Simulation summary

Task: estimate the PBEsol result for Cd<sub>2</sub>Al<sub>4</sub>Ca<sub>3</sub> (space group P-62m) (remark: without LO-TO splitting).
Answer: highest zone-center phonon frequency 310 cm-1

Task: estimate the PBEsol result for HgNi (space group Pm-3m) (-0.75% biaxial strain in the (001) plane) (remark: without LO-TO splitting).
Answer: highest zone-center phonon frequency 189 cm-1

Task: estimate the PBEsol result for Ti<sub>2</sub>SiSb<sub>3</sub> (space group P-4m2).
Answer: phonon-limited resistivity at 300 K 34.4 μΩ cm

Task: estimate the PBEsol result for ScGe<sub>2</sub>GaSeS<sub>4</sub> (space group Cm).
Answer: mean distance from the Ga site to its 6 nearest neighbours 2.570 Å

Q: What does PBEsol give for FrCs$_2$I$_2$Br (space group Cm)?
A: The formation energy is -1.74 eV/atom.

Q: What does MACE-MPA-0 (machine-learned potential) give for YAl$_2$CNO (space group R$\bar{3}$m) (remark: without LO-TO splitting)?
A: The highest zone-center phonon frequency is 713 cm-1.

Task: estimate the PET-OMat-S (machine-learned potential) result for SrTlSCl (space group R3m).
Answer: formation energy -1.68 eV/atom

Q: What does PET-OMat-S (machine-learned potential) give for Au<sub>4</sub>W (space group R-3m)?
A: The volume is 17.4 Å³/atom.